MgMnTi2O6 (R3) was studied in r2SCAN+U, where its hole mass (in the ab plane) equals 7.1 m_e and its hole mass (along c) equals 5.1 m_e. Within r2SCAN, monoclinic RbCr3S5 (C2/m, #12) is found to have a hole mass (along b) of 4.2 m_e, a hole mass (at 14° from c) of 4.3 m_e and a hole mass (at 14° from the normal to the bc plane) of 15 m_e. CoSCl (C2/m) was studied in r2SCAN+rVV10, where its hole mass (at 17° from a) equals 2.1 m_e, its hole mass (along b) equals 3.6 m_e and its hole mass (at 17° from the normal to the ab plane) equals 4.7 m_e. Within r2SCAN, monoclinic RbReO3S (P21/c, #14) is found to have a hole mass (along c) of 1.6 m_e. Within r2SCAN+rVV10, monoclinic HgAl2Br8 (C2/m, #12) is found to have a hole mass (along b) of 1.8 m_e, a hole mass (at 24° from the normal to the ab plane) of 4.5 m_e and a hole mass (along [10−1]) of 5.6 m_e. triclinic C22H29BO4 (P1, #1) was studied in r2SCAN+rVV10, where its hole mass (along a) equals 2.8 m_e. triclinic Ba2Zn2B6O13 (P-1, #2) was studied in r2SCAN, where its hole mass (at 2° from a) equals 3.7 m_e, its hole mass (at 8° from the normal to the ac plane) equals 7.0 m_e and its hole mass (at 4° from the normal to the ab plane) equals 32 m_e. Within r2SCAN, orthorhombic OsSbAs (Pmn21, #31) is found to have a hole mass (along c) of 0.94 m_e, a hole mass (along a) of 1.0 m_e and a hole mass (along b) of 1.1 m_e. monoclinic SrCaPb2Cl8 (P2/m, #10) was studied in r2SCAN+rVV10, where its hole mass (at 18° from the normal to the ab plane) equals 0.91 m_e, its hole mass (at 18° from a) equals 2.4 m_e and its hole mass (along b) equals 4.4 m_e. Within r2SCAN, Li2PuMo2O10 (P-1) is found to have a hole mass (at 13° from the normal to the ac plane) of 18 m_e and a hole mass (at 7° from c) of 40 m_e. alpha-SrBr2 was studied in r2SCAN+rVV10, where its hole mass (in the ab plane) equals 7.7 m_e and its hole mass (along c) equals 0.68 m_e. monoclinic Rb3K2InBr6 (C2/m, #12) was studied in r2SCAN+rVV10, where its hole mass (along b) equals 4.1 m_e, its hole mass (along c) equals 5.7 m_e and its hole mass (normal to the bc plane) equals 41 m_e.